Computed values

Crystal  Space group  Case  Theory  Remark  Result
Au  Fm-3m  Zr migration by the vacancy mechanism, path: the lowest for long-range travel, on Au's site, paired with a vacancy of Au  RPBE  the same calculation in PBEsol missed its lab check  migration volume (positive if pressure raises the barrier) 2.6 Å³; slope of the migration barrier with tensile biaxial strain in the (111) plane (minimum over orientations) -22 meV/%; slope of the migration barrier with tensile biaxial strain in the (111) plane (maximum over orientations) -1 meV/%; slope of the migration barrier with tensile strain under uniaxial stress along [100] (minimum over orientations) -63 meV/%; slope of the migration barrier with tensile strain under uniaxial stress along [100] (maximum over orientations) 29 meV/%
amorphous InGaZnO4 with a low mass density of 4.75 g cm⁻³  -  O atom (bonded to 1 In and 2 Zn; 3.22 Å from the defect) at an O vacancy (charge 0; the missing O was bonded to 2 In and 1 Ga; nearest metals In at 1.7 Å, Ga at 1.7 Å, In at 1.8 Å, Zn at 3.4 Å and In at 3.8 Å)  r2SCAN  such values missed their lab check; a learned potential made the glass  quadrupole coupling C_Q of ¹⁷O 4.31 MHz; field-gradient asymmetry η 0.38
wurtzite Al0.67Sc0.33N with 16.7% La on the cation sublattice  -  (0001) film, biaxial strain ε = +2%, one quasi-random cation arrangement in an Al24Sc16La8N48 cell  r2SCAN+rVV10  -  volume per cation site 26.49 Å³; c/a ratio 1.445; mean internal parameter u 0.4107; mean in-plane stress (positive if tensile) 3.8 GPa
α-cristobalite SiO2(101) surface with 4.9 single silanol groups per nm²  -  N atom (in a molecule with no bond to the surface; bonded to 2 C and Hf; accepting an H bond from O; one of 4 alike) of intact adsorbed Hf(NEt2)4, surface concentration Γ = 0.61 nm⁻²  r2SCAN+rVV10  at best metastable, as a reacted form is lower  shortest bond length N-C 1.46 Å; longest bond length N-C 1.47 Å; bond length N-Hf 2.05 Å; hydrogen-bond length from H to its acceptor (accepted from O) 2.39 Å; height above the adsorbate-free surface's top heavy atom 2.7 Å
Pt(111)/w-ZnO(0001)/Pt(111) capacitor in short circuit  -  single-domain film of 8 cation layers, sharp interfaces, fcc Pt electrodes strained to the film lattice, layer 1 at the interface P points away from  r2SCAN+rVV10  not checked against measurements  density of states at the Fermi level in cation plane 7 0.011 per eV per cation; density of states at the Fermi level in cation plane 8 0.045 per eV per cation
deprotonation of [Co(HO2)(H2O)5]²⁺ in water to give [Co(O2)(H2O)5]⁺ and H⁺  -  ligand, in any protonation state: peroxide  ωB97M-V/SMD//B3LYP-D4 with 12 explicit outer waters  this method missed its lab check; the method's mean absolute error on like measurements is 1.6 log units; a ligand is largely a radical, so the oxidation state is only formal  pKa at 25 °C -1.0; standard Gibbs energy of reaction at 25 °C -5.5 kJ/mol
H interstitial in amorphous In-Ga-O (In:Ga = 1:5)  -  independent structural model 3 with 180 atoms  r2SCAN  a learned potential made the glass; the activation energy is too high, to judge by measurements  long-range migration barrier from the deepest site (charge +1) 1.64 eV
adsorbed cyclic CH2CH2CH2CHCH on the CoAl(110) surface exposing both Al and Co  -  -  rev-vdW-DF2  this method missed its lab check on binding energies  harmonic free energy of adsorption at 10 Pa (200 °C) -0.06 eV; harmonic free energy of adsorption at 10 Pa (300 °C) 0.22 eV; harmonic free energy of adsorption at 10 Pa (400 °C) 0.50 eV
atomic H adsorbed on GaN(0001), with three Cl for every four top Ga atoms  -  at an adsorbate coverage of 0.95 per square nanometre  HSE06-D3//r2SCAN+rVV10  not checked against measurements; the slab has an unscreened polarization field; a bond of the surface opens  adsorption energy (negative if bound) -0.82 eV; adsorption energy (against half a free H2 molecule) 1.45 eV
freestanding (111)-oriented ZrO2 thin film 5 cation layers thick, cut from the ferroelectric orthorhombic Pca2_1 phase  -  polar axis ∥ c, 1 × (O → N at the P+ surface, O → F at the P− surface)/46 Å²  r2SCAN+rVV10  not checked against measurements  mean bond length of O bound to 4 cations (at the polarization's negative face) 2.19 Å; mean Bader charge of O bound to 4 cations (at the polarization's negative face) -1.34 e
α-NbPt3  -  structure optimized with r2SCAN, axes chosen so that b > c > a  r2SCAN + spin-orbit coupling  -  ballistic conductance per area (across the (111) plane) 0.447 ×10¹⁵ S/m²
substitutional Sb on the Ta site in amorphous Ta36Si14N50  -  averaged over sites  r2SCAN  not checked against measurements; a learned potential made the glass; the glass settled further at some sites; only 1 site gave a value  substitution energy (against bulk Sb and bulk Ta) 3.81 eV
dissociation step *Ni(CH2CHCH2)(CH2CHCH) → *Ni(CH2CHCH2) + *CH2CHCH on the (111) facet of NiSi terminated by both Ni and Si  -  -  harmonic transition-state theory on optB88-vdW//rev-vdW-DF2  the same calculation in rev-vdW-DF2 missed its lab check on barriers  log10 of the forward rate constant in s⁻¹ (200 °C) 12.0; log10 of the forward rate constant in s⁻¹ (300 °C) 12.1; log10 of the forward rate constant in s⁻¹ (400 °C) 12.2; log10 of the backward rate constant in s⁻¹ (300 °C, per site at unit coverages) 8.0
V3Al  Pm-3n  -  RPBE//rev-vdW-DF2  not checked against measurements; has imaginary modes  harmonic free energy of formation at 200 °C -0.146 eV/atom; harmonic free energy of formation at 300 °C -0.148 eV/atom; harmonic free energy of formation at 400 °C -0.150 eV/atom
Al5Mo  R-3c  randomly placed Mo vacancies, 6.2 per 100 lattice sites, or 38% of the Mo sites  PBEsol  -  typical distance from Mo to the nearest Mo 4.87 Å; typical distance from Mo to the nearest Al 2.70 Å; typical distance from Al to the nearest Al 2.71 Å
(111) surface of silver carrying 0.9 Br per nm² on the terrace  -  etch step *Ag + *Br → AgBr(g) (the Ag is an adatom, and takes Br from the terrace), 1.15 nm² surface cell  r2SCAN+rVV10  the saddle may be that of another motion  zero-point correction to the activation barrier 0.00 eV